Formula, Symmetry, Method, Remark, Bulk modulus K [GPa]
Al2GaInLa, Cmcm, HSE12s, -, 68
ordered Sn0.5Si2Ge0.5C2, Cm, PET-MAD-S 1.6 (machine-learned potential), -, 163
ordered Ba1.5Sr0.5ZnPSb, Pm, HSE06, -, 31
NaO2Sb, C2/c, PBEsol, doubtful: it relaxed to a cell whose proportions differ from the given one's by over 8%, 41
Pt3S4Se2, P3m1, rVV10, -, 52
AuBiKRb, Ama2, PBEsol, -, 15
GeHf2O8Pb, Cmmm, PET-MAD-S 1.6 (machine-learned potential), -, 206
AsHf4N2Sb, P-6m2, SevenNet-l3i5 (machine-learned potential), doubtful: it relaxed to a cell whose proportions differ from the given one's by over 8%, 167